At the LDA level, w-Al0.67Sc0.33N:Y with Y at 4.17% of cation sites (zero pressure, one Al30Sc16Y2N48 SQS) shows a basal-plane static dielectric constant at fixed strain of 10.13 and a κ33 (static, fixed strain) of 14.53. At the PBEsol level, wurtzite-type GaN with magnesium substituted on 25% and titanium on 25% of the cation sites (zero pressure, one Ga24Mg12Ti12N48 SQS) (remark: not checked against measurements) shows a basal-plane static dielectric constant at fixed strain of 11.75 and a κ33 (static, fixed strain) of 13.71.